Calculated properties

An O atom (bonded to 2 Ga and 1 Zn at 1.83 to 1.94 Å) in amorphous oxide of Ga and Zn in the atomic ratio 5:1 (quenched sample no. 4, free of defects) was studied in r2SCAN (remark: such values missed their lab check; a learned potential made the glass), where its quadrupole coupling C_Q of ¹⁷O equals 4.80 MHz and its field-gradient asymmetry η equals 0.60.
Within r2SCAN, an O atom (bonded to 3 Ga; 2.57 Å from the defect) at an O vacancy holding two H (charge +2; as one H on metal and a hydroxyl; the missing O was bonded to 1 In, 1 Ga and 1 Zn; nearest metals Ga at 2.1 Å, Zn at 2.2 Å, In at 2.7 Å, Ga at 2.8 Å and Zn at 3.1 Å) in amorphous mixed oxide of indium, gallium and zinc in the atomic proportions 1:4:1 (remark: such values missed their lab check; a learned potential made the glass) is found to have a quadrupole coupling C_Q of ¹⁷O of 4.41 MHz and a field-gradient asymmetry η of 0.69.
An O atom (bonded to 3 In; 3.55 Å from the defect) at an O vacancy with one H 2.6 Å away (charge -1; as H on metal; the missing O was bonded to 3 In and 1 Ga; the metals nearest to the vacant site are In at 1.7 Å, Ga at 2.2 Å, In at 2.2 Å, Ga at 2.5 Å and Ga at 3.5 Å) in amorphous oxide of In and Ga in the atomic ratio 2:1 was studied in LAK on r2SCAN geometries (remark: such values missed their lab check; a learned potential made the glass; metals trap two of the electrons, and in HSE06 such forms are almost never as stable as charge +1; the sign means little, as η is near 1), where its quadrupole coupling C_Q of ¹⁷O equals 2.99 MHz.
An O atom (bonded to 2 In and 2 Ga; 3.93 Å from the defect) at interstitial H (charge -1; as a hydroxyl; nearest metals Zn at 2.3 Å, Ga at 2.6 Å, In at 2.7 Å, In at 2.7 Å and In at 2.8 Å) in amorphous mixed oxide of indium, gallium and zinc in the atomic proportions 1:2:1 was studied in HSE06 on r2SCAN geometries (remark: such values missed their lab check; a learned potential made the glass; metals trap two of the electrons, and in HSE06 such forms are almost never as stable as charge +1; includes a lasting rearrangement of the glass), where its quadrupole coupling C_Q of ¹⁷O equals 3.91 MHz.
An O atom (bonded to 2 Ga and 1 Zn at 1.80 to 2.14 Å) in amorphous mixed oxide of indium, gallium and zinc in the atomic proportions 2:3:1 (quenched sample no. 7, free of defects) was studied in HSE06 on r2SCAN geometries (remark: such values missed their lab check; a learned potential made the glass), where its quadrupole coupling C_Q of ¹⁷O equals -3.78 MHz.
An O atom (bonded to 3 In; to 3 In and 1 Zn without the defect; 2.62 Å from the defect) at an O vacancy holding one H (charge +1; as H on metal; the missing O was bonded to 1 In and 2 Zn; nearest metals Zn at 1.8 Å, Zn at 1.9 Å, In at 2.4 Å, In at 3.4 Å and Zn at 3.5 Å) in amorphous In-Zn oxide (In:Zn = 1:1) was studied in HSE06 on r2SCAN geometries (remark: such values missed their lab check; a learned potential made the glass), where its quadrupole coupling C_Q of ¹⁷O equals 6.21 MHz.
Within HSE06 on r2SCAN geometries, an O atom (bonded to 2 Ga and 1 Zn; 3.13 Å from the defect) at an O vacancy (charge 0; the missing O was bonded to 2 Ga and 1 Zn; nearest metals Ga at 1.7 Å, Zn at 1.7 Å, Ga at 2.4 Å, Ga at 3.2 Å and Ga at 3.5 Å) in amorphous oxide of Ga and Zn in the atomic ratio 2:1 (remark: such values missed their lab check; a learned potential made the glass) is found to have a quadrupole coupling C_Q of ¹⁷O of 5.26 MHz.
Within HSE06 on r2SCAN geometries, an O atom (bonded to 2 In and 1 Ga at 1.83 to 2.10 Å) in amorphous mixed oxide of indium, gallium and zinc in the atomic proportions 5:1:6 (quenched sample no. 5, free of defects) (remark: such values missed their lab check; a learned potential made the glass) is found to have a quadrupole coupling C_Q of ¹⁷O of 4.79 MHz.